Computed values

AgCu2AsSe4 (space group #121) by r2SCAN → density 5.707 g/cm³, mean distance to the nearest neighbour 2.430 Å, lattice constant a 5.804 Å, lattice constant c 10.81 Å, mean distance from the As site to its 4 nearest neighbours 2.413 Å
rock-salt LuBi (space group Fm-3m), -1% uniaxial strain along [001] by PBEsol → density 11.15 g/cm³, mean distance to the nearest neighbour 3.036 Å, shortest distance from Lu to its first shell of neighbours 3.036 Å, longest distance from Lu to its first shell of neighbours 3.069 Å, mean transverse strain 0.096 %
Co6Pd2SiGe3 (space group #156) by PBEsol → density 9.394 g/cm³, mean distance to the nearest neighbour 2.362 Å, lattice constant a 3.960 Å, lattice constant c 10.57 Å, mean distance from the Pd site to its first shell of neighbours 2.738 Å
NbCo2Fe (space group P4/mmm) by PBEsol (remark: not the ground state) → density 8.996 g/cm³, mean distance to the nearest neighbour 2.463 Å, lattice constant a 2.790 Å, lattice constant c 6.321 Å, mean distance from the Co site to its 14 nearest neighbours 2.697 Å
Mn4SSe3 (space group #38) by r2SCAN (remark: not the ground state) → density 4.047 g/cm³, mean distance to the nearest neighbour 2.505 Å, lattice constant a 4.133 Å, lattice constant b 8.285 Å, lattice constant c 11.71 Å, mean distance from the Mn site to its 4 nearest neighbours 2.535 Å
SrAgCl6 (space group #166) by r2SCAN → density 3.196 g/cm³, mean distance to the nearest neighbour 2.516 Å, lattice constant a 9.912 Å, lattice constant c 7.476 Å, mean distance from the Sr site to its 6 nearest neighbours 2.987 Å
Na2PtF6 (space group #164) by PBEsol → density 5.245 g/cm³, mean distance to the nearest neighbour 2.087 Å, lattice constant a 5.612 Å, lattice constant c 4.121 Å, mean distance from the Na site to its 12 nearest neighbours 2.694 Å
C12H10As2Te2 (space group P1) by HSE06+D3 → density 2.488 g/cm³, mean distance to the nearest neighbour 1.306 Å, lattice constant a 4.713 Å, lattice constant b 9.255 Å, lattice constant c 9.801 Å, mean distance from the As site to its first shell of neighbours 1.659 Å
Ba2FeIr4Ge3 (space group P-4m2) by r2SCAN → density 11.04 g/cm³, mean distance to the nearest neighbour 2.671 Å, lattice constant a 4.277 Å, lattice constant c 10.83 Å, mean distance from the Ba site to its 16 nearest neighbours 3.389 Å
C6H9TlF3NO (space group P21/c) by r²SCAN+D3(BJ) → density 3.017 g/cm³, mean distance to the nearest neighbour 1.260 Å, lattice constant a 7.944 Å, lattice constant b 8.460 Å, lattice constant c 12.21 Å, β of the conventional cell 92.53 °
W2AlInSe8 (space group #8) by r2SCAN → density 6.889 g/cm³, mean distance to the nearest neighbour 2.485 Å, lattice constant a 11.64 Å, lattice constant b 7.225 Å, lattice constant c 6.608 Å, β of the conventional cell 98.11 °
CrAs2 (space group P-6m2) by r2SCAN → density 6.519 g/cm³, mean distance to the nearest neighbour 2.400 Å, lattice constant a 3.351 Å, lattice constant c 5.285 Å, mean distance from the As site to its first shell of neighbours 2.400 Å
InB2N3 (space group #176) by r²SCAN+rVV10 → density 4.506 g/cm³, mean distance to the nearest neighbour 1.560 Å, lattice constant a 4.880 Å, lattice constant c 6.378 Å, mean distance from the In site to its 3 nearest neighbours 2.029 Å
Hg3CdSe2Te2 (space group R3m) by r2SCAN → density 7.214 g/cm³, mean distance to the nearest neighbour 2.722 Å, lattice constant a 4.513 Å, lattice constant c 44.13 Å, mean distance from the Cd site to its 4 nearest neighbours 2.747 Å
Ba2IrPtO6 (space group #225) by PBEsol → density 9.512 g/cm³, mean distance to the nearest neighbour 2.176 Å, lattice constant a 8.089 Å
CoPd4Ni2Fe (space group #99) by PBEsol → density 10.68 g/cm³, mean distance to the nearest neighbour 2.600 Å, lattice constant a 2.654 Å, lattice constant c 14.52 Å, mean distance from the Fe site to its 12 nearest neighbours 2.641 Å
B2 PdAl (space group Pm-3m), -0.8% biaxial strain in the (001) plane by r2SCAN (remark: doubtful: the k-mesh, or the interpolation on it, may be too coarse) → density 7.813 g/cm³, mean distance to the nearest neighbour 2.641 Å, shortest distance from Al to its first shell of neighbours 2.641 Å, longest distance from Al to its first shell of neighbours 2.641 Å, strain normal to the (001) plane 1.389 % [measured: unstrained PdAl (cubic, Pm-3m): density 7.812 g/cm³ (phase stable above 1128 K, X-ray)]
Ni2Pd2Au3In2 (space group #2), P-1 ordering, 43% unlike pairs by r2SCAN → density 13.39 g/cm³, mean distance to the nearest neighbour 2.680 Å, lattice constant a 4.588 Å, lattice constant b 7.549 Å, lattice constant c 9.048 Å
TiIrCoPt (space group #216) by r2SCAN → density 14.22 g/cm³, mean distance to the nearest neighbour 2.656 Å, lattice constant a 6.134 Å, mean distance from the Pt site to its 8 nearest neighbours 2.656 Å
Cd4Mg3S2Se5 (space group #160) by r2SCAN → density 5.506 g/cm³, mean distance to the nearest neighbour 2.747 Å, lattice constant a 3.905 Å, lattice constant c 67.24 Å, mean distance from the Mg site to its 6 nearest neighbours 2.707 Å
SiGe10C3 (space group Imm2) by r2SCAN → density 5.230 g/cm³, mean distance to the nearest neighbour 2.223 Å, lattice constant a 3.616 Å, lattice constant b 3.742 Å, lattice constant c 37.09 Å, mean distance from the Si site to its 4 nearest neighbours 2.336 Å
Ba2CdO3 (space group #139) by r2SCAN → density 6.362 g/cm³, mean distance to the nearest neighbour 2.329 Å, lattice constant a 3.830 Å, lattice constant c 15.48 Å, mean distance from the Ba site to its 6 nearest neighbours 2.726 Å
TlAuSe (space group #129) by r²SCAN+rVV10 → density 10.90 g/cm³, mean distance to the nearest neighbour 2.921 Å, lattice constant a 4.119 Å, lattice constant c 8.627 Å, mean distance from the Au site to its 4 nearest neighbours 2.812 Å
In2AlP2As (space group Cm) by HSE06 → density 4.437 g/cm³, mean distance to the nearest neighbour 2.448 Å, lattice constant a 13.63 Å, lattice constant b 4.103 Å, lattice constant c 5.817 Å, β of the conventional cell 115.1 °
WMo2TaO8 (space group #10) by r2SCAN → density 8.418 g/cm³, mean distance to the nearest neighbour 1.982 Å, lattice constant a 4.944 Å, lattice constant b 2.769 Å, lattice constant c 9.867 Å, β of the conventional cell 90.02 °
Li2CdIn (space group Fm-3m) by PBEsol → density 5.610 g/cm³, mean distance to the nearest neighbour 2.851 Å, lattice constant a 6.585 Å, mean distance from the In site to its 8 nearest neighbours 2.851 Å
K2Mn2STeSe (space group #8) by PBEsol → density 3.593 g/cm³, mean distance to the nearest neighbour 2.636 Å, lattice constant a 13.46 Å, lattice constant b 4.296 Å, lattice constant c 8.023 Å, β of the conventional cell 121.8 °
NaBeSb (space group P4/nmm) by HSE06 → density 4.003 g/cm³, mean distance to the nearest neighbour 2.752 Å, lattice constant a 4.185 Å, lattice constant c 7.281 Å, mean distance from the Sb site to its 4 nearest neighbours 2.554 Å [measured: NaBeSb (Ni2In type, P63/mmc): density 3.71 g/cm³ (directly measured density)]
CePtSi (space group #194) by r2SCAN → density 9.806 g/cm³, mean distance to the nearest neighbour 2.679 Å, lattice constant a 4.235 Å, lattice constant c 7.923 Å, mean distance from the Pt site to its 3 nearest neighbours 2.445 Å
MgCu2SiS2TeSe (space group #1) by r2SCAN → density 4.353 g/cm³, mean distance to the nearest neighbour 2.303 Å
Sr3Li4Si2 (space group #12) by r2SCAN → density 2.498 g/cm³, mean distance to the nearest neighbour 2.908 Å, lattice constant a 10.68 Å, lattice constant b 4.928 Å, lattice constant c 9.479 Å, β of the conventional cell 112.5 °
AlGa6As7 (space group #160) by HSE06 → density 5.032 g/cm³, mean distance to the nearest neighbour 2.457 Å, lattice constant a 4.014 Å, lattice constant c 68.80 Å, mean distance from the Al site to its 4 nearest neighbours 2.456 Å